DFT results

Within revTPSS, Sn4Ge3Pb3 (Imm2) is found to have a near-Fermi-level density of states (DOS, window half-width ≈ 0.2 eV) of 0.199 states/eV per atom.
Within GGA-PBE, PtNi3GeSi3 (Pm) (-3% uniaxial strain along [100]) is found to have a near-Fermi-level density of states (DOS, window half-width ≈ 0.2 eV) of 0.321 states/eV per atom.
NbOS (Cmmm) (at 6 GPa) was studied in DFT-LDA, where its near-Fermi-level density of states (DOS, window half-width ≈ 0.2 eV) equals 0.503 states/eV per atom.
Within DFT-LDA, TaNbC2 (C2/m) (on the lattice of TaNbN2) is found to have a near-Fermi-level density of states (DOS, window half-width ≈ 0.2 eV) of 0.327 states/eV per atom.